Computed values

Task: estimate the transition-state theory on rev-vdW-DF2//r2SCAN+rVV10 result for the reaction O-H* + SiCl4 + pyridine → O-SiCl3* + pyridine·HCl (first ligand exchange) on α-cristobalite SiO2(101) with 4.9 single silanols per nm² (1.63 nm² cell) (remark: r2SCAN+rVV10 missed its lab check on barriers).
Answer: log10 of the rate constant (s⁻¹) for reaction from the adsorbed state at 100 °C 3.8, log10 of the rate constant (s⁻¹) for reaction from the adsorbed state at 200 °C 5.4, log10 of the rate constant (s⁻¹) for reaction from the adsorbed state at 300 °C 6.5 and log10 of the rate constant (s⁻¹) for reaction from the adsorbed state at 400 °C 7.3

Task: estimate the transition-state theory on rev-vdW-DF2//r2SCAN+rVV10 result for the reaction Ga(C2H5)3(g) → Ga(C2H5)2* + C2H5* (dissociative adsorption) at the two atoms of one dimer (bare Ge and bare Ge) on otherwise hydrogen-covered germanium (001)-(2×1) surface (2.56 nm² supercell) (remark: r2SCAN+rVV10 missed its lab check on barriers).
Answer: log10 of the rate constant in s⁻¹ from the adsorbed state at 300 °C 7.9, log10 of the rate constant in s⁻¹ from the adsorbed state at 400 °C 8.5 and log10 of the rate constant in s⁻¹ from the adsorbed state at 500 °C 9.0

Task: estimate the transition-state theory on rev-vdW-DF2//r2SCAN+rVV10 result for the reaction Si-H* + Cu(hfac)2 → Si-Cu(hfac)* + Hhfac (ligand exchange on a hydrogen-ended surface) on Si(100)-(2×1), with one H on each dimer atom (1.18 nm² cell) (remark: not checked against measurements; crowded by its periodic images).
Answer: log10 of the rate constant in s⁻¹ from the adsorbed state at 100 °C 0.6, log10 of the rate constant in s⁻¹ from the adsorbed state at 200 °C 3.2, log10 of the rate constant in s⁻¹ from the adsorbed state at 300 °C 5.0 and log10 of the rate constant in s⁻¹ from the adsorbed state at 400 °C 6.2

Task: estimate the transition-state theory on r2SCAN+rVV10 result for the etch step (*N)2Si(OH)2 + H3PO4(g) → (*N)Si(OH)2(OPO(OH)2)···*NH (H3PO4 adding across the Si-N back bond; once the site has reacted with 1 H2O; the site also has a dative bond to *NH2) on β-Si₃N₄(0001) with surface densities of 6.0 NH₂/nm² and 6.0 NH/nm² (1.50 nm² supercell) (remark: this method missed its lab check on barriers; a higher saddle may lie on the way).
Answer: log10 of the rate constant (s⁻¹) from the adsorbed state at 25 °C 0.2, log10 of the rate constant (s⁻¹) from the adsorbed state at 250 °C 6.0 and log10 of the rate constant (s⁻¹) from the adsorbed state at 600 °C 9.2

Task: estimate the transition-state theory on HSE06-D3(BJ)//r2SCAN+rVV10 result for the etch step (*GeF)(*Si)2SiF + HF(g) → (*Si)2SiF2 + *GeHF (HF breaking the Si-Ge dimer bond) on (100)-oriented Si₀.₅Ge₀.₅ with a 2×1 surface whose dimer atoms each carry one F (initial d(Si–F) = 1.60 Å, d(Si–Si) = 2.35 and 2.36 Å, d(Si–Ge) = 2.47 Å at the reacting Si, 2.47 Å bond cleaved, 1.22 nm² supercell) (remark: r2SCAN+rVV10 missed its lab check on barriers; one random arrangement of the alloy).
Answer: log10 of the rate constant in s⁻¹ for reaction from the adsorbed state at 25 °C -11.1, log10 of the rate constant in s⁻¹ for reaction from the adsorbed state at 250 °C -0.9 and log10 of the rate constant in s⁻¹ for reaction from the adsorbed state at 600 °C 4.6

Task: estimate the transition-state theory on r2SCAN+rVV10 result for the reaction O-H* + (O)2BCl* → (O)3B* + HCl (later ligand exchange; following O-H* + BCl3 → O-BCl2* + HCl and then O-H* + O-BCl2* → (O)2BCl* + HCl; the grafted B is bonded to two O and one OH of the surface) on α-Al₂O₃(0001), hydroxylated, 15.3 bridging OH groups/nm² (1.37 nm² supercell) (remark: this method missed its lab check on barriers; the products lie above the transition state).
Answer: log10(k/s⁻¹) at 100 °C 10.4, log10(k/s⁻¹) at 200 °C 10.9, log10(k/s⁻¹) at 300 °C 11.3 and log10(k/s⁻¹) at 400 °C 11.5

Task: estimate the transition-state theory on r2SCAN+rVV10 result for the reaction O-H* + O-GaMe2* → (O)2GaMe* + CH4 (later ligand exchange; following O-H* + GaMe3 → O-GaMe2* + CH4; the grafted Ga is bonded to one O and one OH of the surface) on hydroxylated monoclinic HfO₂(1̄11), with 2.3 terminal OH and 2.3 bridging OH per nm² (cell area 1.31 nm²) (remark: this method missed its lab check on barriers).
Answer: log10 of the barrier-crossing rate constant (k in s⁻¹) at 100 °C -7.6, log10 of the barrier-crossing rate constant (k in s⁻¹) at 200 °C -3.2, log10 of the barrier-crossing rate constant (k in s⁻¹) at 300 °C -0.4 and log10 of the barrier-crossing rate constant (k in s⁻¹) at 400 °C 1.6